Computed values

## FeGaN$_{8}$ [#2]
r2SCAN results
remark: doubtful: two programs disagree under PBEsol
mixing enthalpy with respect to P$\bar{1}$ FeN$_{4}$ and P$\bar{1}$ GaN$_{4}$: 128.0 meV/atom